Computed values

Crystal	Symmetry	System	Theory	Remark	Conduction band minimum below the vacuum level [eV]	observed
LaLuO₃	P2₁/m	(0 1 0) slab, 5.6 Å thick	HSE06@PBE	-	1.22	-
ScGeBiTe4	R3m	sheet, 1 layer	DFT-HSE06	doubtful	3.61	-
TiCl3	-	sheet	SCAN	-	5.08	-
BTaO₄	I4₁/amd	(1 1 0) slab, 4.4 Å thick	DFT-PBEsol	-	4.98	-
stishovite (SiO₂)	-	(1 1 0) slab, 8.9 Å thick	DFT-PBEsol	-	4.25	SiO2 (phase not stated): electron affinity = 0.9 eV
In2GaAs3	-	(11-20) film, about 11 Å thick ({110} on the underlying cubic axes), with N for the outermost As	DFT-PBE	-	4.58	-
RbSrCO₃F	P-6m2	(11-20) slab, 7.9 Å thick	r²SCAN+D3(BJ)	-	1.31	-
Si₂N₂O	Cmc2₁	(0 1 0) slab, 5.5 Å thick	DFT-HSE06	-	3.36	-